Formula; System; Theory; Remark; Result
Al_Ru substitutional defect at the Σ7 (321)[-111] symmetric tilt GB in RuAl (CsCl type); one antisite atom per 1.00 nm², at an Ru site 2.9 Å from the boundary plane; DFT (r2SCAN); not checked against measurements; bulk-to-segregation-site energy difference for the solute, substitutional in bulk RuAl as reference (negative = exothermic segregation) -0.09 eV
Ru substituting for Al at the coincidence interface of RuAl(110) with Si-terminated 3C-SiC(111); substituting on the most compressed Al site, one antisite atom per 1.64 nm², matched at 13:20 surface cells, rotated by 16.1°, SiC strained by 0.8% and -1.3%; DFT (r2SCAN); "not checked against measurements; an idealized interface, with no sites tried inside the SiC; the host has moments that may be an artifact"; bulk-to-segregation-site energy difference for the solute, substitutional in bulk RuAl as reference (negative = exothermic segregation) 0.15 eV
Cl substituting for Ru at the RuAl(110)/Ta-terminated WC-type TaN(0001) coincidence interface; 1 solute per 1.51 nm², 6:10 surface unit cell match, twist angle 24.7°, TaN strain 1.6% and -0.5%; DFT (r2SCAN); "not checked against measurements; an idealized interface, with no sites tried inside the TaN"; energy of the solute at its most stable segregation site minus that on a substitutional site in bulk RuAl -0.52 eV
Cl substituting for Ru at the metastable form of the coincidence interface of RuAl(110) with O-terminated α-quartz SiO2(0001); most compressed Ru site substituted (one solute per 1.26 nm²), 10:6 commensurate cells, misorientation 0°, SiO2 strains 1.1% and -1%; DFT (r2SCAN); "not checked against measurements; an idealized interface, with no sites tried inside the SiO2; the partner has distorted; the clean interface may be only metastable; a lower, rearranged form isn't counted; the host has moments that may be an artifact; the interface was relaxed in a higher electronic state; the solute relaxes over 1 Å off that site"; bulk-to-segregation-site energy difference for the solute, substitutional in bulk RuAl as reference (negative = exothermic segregation) -2.39 eV
Al substituting for Ru at the coincidence interface of RuAl(110) with Ti-terminated TiN(111); substituting on the most open Ru site, one antisite atom per 1.64 nm², matched at 13:21 surface cells, rotated by 11.3°, TiN strained by 1.7% and -1.2%; DFT (r2SCAN); "not checked against measurements; an idealized interface, with no sites tried inside the TiN"; bulk-to-segregation-site energy difference for the solute, substitutional in bulk RuAl as reference (negative = exothermic segregation) 0.44 eV
S in place of an interfacial Ru atom in the RuAl(110)/Ti(0001) coincidence cell; substituting on the most compressed Ru site, one solute atom per 1.26 nm², matched at 10:18 surface cells, rotated by 5.3°, Ti strained by -2.2% and -4.2%; DFT (r2SCAN); "not checked against measurements; an idealized interface, with no sites tried inside the Ti"; bulk-to-segregation-site energy difference for the solute, substitutional in bulk RuAl as reference (negative = exothermic segregation) -0.17 eV